FePt$_3$ [P4/mmm], vanadium dopant on a Fe site, 1-in-8 replacement by r2SCAN (remark: doubtful) -> substitution energy -1.00 eV